We ran DFT (r2SCAN) on ordered Cs0.5Rb0.125K0.375F (R-3m) and found that its distance to the next valence band is 0.01 eV. When Ba2CeCu2Se5 (C2/m) is calculated with r2SCAN+rVV10, the distance to the next valence band is 0.00 eV. We ran r2SCAN+rVV10 on Ba2Mg2As3 (C2/m) and found that its distance to the next valence band is 0.43 eV. When Ba4PtO6 (R-3c) is calculated with DFT (r2SCAN), the distance to the next valence band is 0.15 eV. We ran DFT (r2SCAN) on Hf7TiO16 (P1) and found that its distance to the next valence band is 0.04 eV. When C3H6N4O3 (C2/c) is calculated with r2SCAN+rVV10, the distance to the next valence band is 0.00 eV. We ran r2SCAN+rVV10 on Rb2AgCdBr5 (Cmc21) and found that its distance to the next valence band is 0.03 eV. We ran DFT (r2SCAN) on BaZr(PO4)2 (P-3) and found that its distance to the next valence band is 0.00 eV. When HgS (Fddd) is calculated with r2SCAN+rVV10, the distance to the next valence band is 0.68 eV. When Li3Sc3HfS8 (R-3m) is calculated with DFT (r2SCAN), the distance to the next valence band is 0.00 eV. When Pb(PF6)Br (P1) is calculated with DFT (r2SCAN), the distance to the next valence band is 0.35 eV. We ran DFT (r2SCAN) on RhF3 (Pnma) and found that its distance to the next valence band is 0.13 eV.